{"formula": "BiHgO2Br", "sg": "C2/c, No. 15", "xc": "r2SCAN+rVV10", "ΔHf [eV atom⁻¹]": -0.94}
{"formula": "Li5GaO4", "sg": "Pmmn", "xc": "r2SCAN", "ΔHf [eV atom⁻¹]": -2.09}
{"formula": "(PI3)(NH3)", "sg": "Cm, No. 8", "xc": "r2SCAN+D4", "ΔHf [eV atom⁻¹]": -0.20}
{"formula": "La2Cu2O5", "sg": "P2/c, No. 13", "xc": "r2SCAN", "ΔHf [eV atom⁻¹]": -2.34}